Calculated properties

r2SCAN gives hexagonal Ga$_4$Au$_6$La (P$\bar{6}$m2, no. 187) a width of the hyperbolic frequency range of 0.00 eV and a mean imaginary dielectric constant ε₂ due to interband transitions at wavelengths of 800 to 2500 nm of 51.